Calculations on beta-hafnium nitride bromide with r2SCAN+rVV10 yield a theoretical density of 8.23 g/cm3, an energy above the convex hull of competing phases of -154 meV per atom and an energy of cohesion of 6.29 eV per atom.
Calculations on HfGeSb6Te12 in P3m1, no. 156 with r2SCAN+rVV10 yield a theoretical density of 6.31 g/cm3, an energy above the convex hull of competing phases of 21 meV per atom and an energy of cohesion of 3.11 eV per atom.
Calculations on Ta$_{3}$Nb$_{2}$S$_{2}$ in I4/mmm with r²SCAN yield a theoretical density of 10.82 g/cm3, an energy above the convex hull of competing phases of -6 meV per atom, an energy of cohesion of 6.76 eV per atom and a density of states at the Fermi level of 0.44 per eV per atom.
With GGA-PBEsol, we obtain for Cr$_{8}$Mn in I4/mmm a theoretical density of 7.82 g/cm3, an energy above the convex hull of competing phases of 14 meV per atom and a density of states at the Fermi level of 0.55 per eV per atom.
With r²SCAN, we obtain for KGeNbO5 in P-1 a theoretical density of 4.36 g/cm3, an energy above the convex hull of competing phases of 17 meV per atom and an energy of cohesion of 5.57 eV per atom.
Calculations on BaB$_{3}$ in P4/mmm (non-spin-polarized) with r2SCAN+rVV10 yield a theoretical density of 4.33 g/cm3, an energy of cohesion of 5.66 eV per atom and a density of states at the Fermi level of 0.117 per eV per atom.
Calculations on Co$_{7}$CrAs$_{16}$O$_{48}$ in C2/m with r2SCAN+U yield a theoretical density of 5.62 g/cm3 and an energy above the convex hull of competing phases of 17 meV per atom.
With r²SCAN, we obtain for W$_{5}$Os$_{4}$C$_{4}$ in P6$_{3}$/mmc (non-spin-polarized) a theoretical density of 18.39 g/cm3, an energy of cohesion of 7.96 eV per atom and a density of states at the Fermi level of 0.32 per eV per atom.
Calculations on Ba$_{3}$W$_{2}$O$_{9}$ in R$\bar{3}$c with r2SCAN+rVV10 yield a theoretical density of 7.51 g/cm3, an energy above the convex hull of competing phases of -12 meV per atom and an energy of cohesion of 6.49 eV per atom.
With r2SCAN+rVV10, we obtain for Li$_{7}$TaO$_{6}$ in P$\bar{1}$ a theoretical density of 4.35 g/cm3, an energy above the convex hull of competing phases of 12 meV per atom and an energy of cohesion of 5.04 eV per atom.
In experiments on Bi2O3 (P21/c), the cohesive energy is 1735.6 kJ/mol, or 3.5977 eV per atom (298 K, standard enthalpy of atomisation). In experiments on Bi2O3 (monoclinic, P21/c), the density is 9.04 g/cm³. Calculations on Bi$_{2}$O$_{3}$ (bismuth sesquioxide) in I2$_{1}$3 (non-spin-polarized) with r²SCAN yield a theoretical density of 8.54 g/cm3 and an energy of cohesion of 3.81 eV per atom.
With r2SCAN+rVV10, we obtain for ScTiSb in Pnma a theoretical density of 5.67 g/cm3, an energy above the convex hull of competing phases of 32 meV per atom, an energy of cohesion of 4.78 eV per atom and a density of states at the Fermi level of 0.17 per eV per atom.
With r²SCAN, we obtain for LiSrCu$_{7}$Mn$_{3}$Ge$_{4}$Se$_{16}$ in P1 a theoretical density of 5.07 g/cm3, an energy above the convex hull of competing phases of 54 meV per atom and an energy of cohesion of 3.57 eV per atom.
With r²SCAN, we obtain for CsRh$_{10}$Al$_{8}$Te$_{2}$ in P4/mmm a theoretical density of 7.69 g/cm3, an energy above the convex hull of competing phases of 4 meV per atom, an energy of cohesion of 5.24 eV per atom and a density of states at the Fermi level of 0.31 per eV per atom.
Calculations on Nb6SnSe in Pmma with r²SCAN yield a theoretical density of 8.23 g/cm3, an energy of cohesion of 5.76 eV per atom and a density of states at the Fermi level of 0.758 per eV per atom.
Calculations on Sr$_{3}$Pr$_{4}$O$_{9}$ in C2/m with r²SCAN yield a theoretical density of 5.90 g/cm3 and an energy above the convex hull of competing phases of 56 meV per atom.
With SCAN, we obtain for YHf$_{5}$Zr$_{10}$O$_{29}$Cl in P1 a theoretical density of 7.04 g/cm3.
With r²SCAN, we obtain for ThMgAsN in P4/nmm a theoretical density of 7.11 g/cm3, an energy above the convex hull of competing phases of -68 meV per atom and an energy of cohesion of 5.32 eV per atom.
With r²SCAN, we obtain for B11 TiAu a theoretical density of 12.08 g/cm3, an energy above the convex hull of competing phases of 6 meV per atom, an energy of cohesion of 4.52 eV per atom and a density of states at the Fermi level of 0.51 per eV per atom.
Experimentally, PtAs2 (Pa-3) has a density of 10.58 g/cm³ (pyrite). With r2SCAN+rVV10, we obtain for sperrylite (platinum diarsenide) a theoretical density of 10.66 g/cm3 and an energy of cohesion of 4.68 eV per atom.
With r2SCAN+U, we obtain for CaCo$_{3}$As$_{8}$O$_{16}$ in P$\bar{4}$b2 a theoretical density of 4.28 g/cm3 and an energy above the convex hull of competing phases of 31 meV per atom.
Calculations on Mg$_{9}$In$_{2}$O$_{12}$ in P$\bar{3}$m1 with r²SCAN yield a theoretical density of 4.48 g/cm3, an energy above the convex hull of competing phases of 51 meV per atom and an energy of cohesion of 5.04 eV per atom.
With r²SCAN, we obtain for B2 NiGa a theoretical density of 8.95 g/cm3, an energy of cohesion of 4.11 eV per atom and a density of states at the Fermi level of 0.40 per eV per atom.
With r2SCAN+rVV10, we obtain for HgSn$_{9}$Se$_{18}$ in R3m a theoretical density of 5.51 g/cm3 and an energy of cohesion of 3.26 eV per atom.